Simulation summary

bare amorphous InGaZnO4, surface Zn atom (bonded to H and 3 O; 0.9 Å below the adsorbate-free surface's top heavy atom) beside intact adsorbed SiHCl3, coverage 0.86 per nm² / r²SCAN ΔSCF on r²SCAN+rVV10 geometries (remark: its lab check passed, but had no case like this; one small patch, and a learned potential made the glass; partly dissociated, with a bond stretched by over 18%; at best metastable, as a reacted form is lower) / core-level Zn 2p3/2 binding-energy shift (relative to the substrate's own line): 1.30 eV / initial-state part of the Zn 2p3/2 shift (relative to the substrate's own line): 1.31 eV / final-state (screening) part of the Zn 2p3/2 shift (relative to the substrate's own line): -0.01 eV
hydroxylated wurtzite ZnO(0001), with 5.6 bridging OH per nm², surface Zn atom (bonded to 4 O; 1.3 Å below the adsorbate-free surface's top heavy atom; one of 2 alike) beside intact adsorbed EtOH, coverage 0.92 per nm² / r²SCAN ΔSCF on r²SCAN+rVV10 geometries (remark: the slab has an unscreened polarization field; the slab's own field lowers the top's lines by roughly 0.2 eV against the substrate's; at best metastable, as a reacted form is lower; a bond of the surface opens) / core-level Zn 2p3/2 binding-energy shift (relative to the substrate's own line): 0.48 eV / initial-state part of the Zn 2p3/2 shift (relative to the substrate's own line): 0.30 eV